rhombohedral nickel carbide, +1.2% biaxial strain in the (0001) plane; HSE06; cell volume per atom: 10 Å³/atom
Mg2TiO4 (Imma); SevenNet-l3i5 (machine-learned potential); cell volume per atom: 11 Å³/atom
SiGe3 (R3m); r²SCAN; cell volume per atom: 22 Å³/atom
In2Pb2O5 (P4/mmm, No. 123); r²SCAN; cell volume per atom: 16 Å³/atom
Au2As (Fm-3m); r²SCAN; cell volume per atom: 20 Å³/atom
Si2GeSn (Cm), -0.5% uniaxial strain along [010]; r²SCAN; cell volume per atom: 25 Å³/atom
Zn2SSe (R3m, No. 160); PBEsol; cell volume per atom: 21 Å³/atom
Pt2PdGa (P4/mmm); r²SCAN; cell volume per atom: 15 Å³/atom
BeTe (F-43m); SCAN; cell volume per atom: 22 Å³/atom
In4NP2As (Pmm2, No. 25); LDA; cell volume per atom: 23 Å³/atom
PbGe8Si3 (P3m1, No. 156); r²SCAN; cell volume per atom: 23 Å³/atom
Ca4AsSbO (I4mm, No. 107); r²SCAN; cell volume per atom: 24 Å³/atom
Al3Ba (Pmmm, No. 47); PBEsol; cell volume per atom: 23 Å³/atom
NiAs-type magnesium selenide; WC; cell volume per atom: 21 Å³/atom
Al3TlP4 (P3m1, No. 156); r²SCAN; cell volume per atom: 22 Å³/atom
Al5As4Sb (I-4m2), -0.5% uniaxial strain along [001]; PBEsol; cell volume per atom: 24 Å³/atom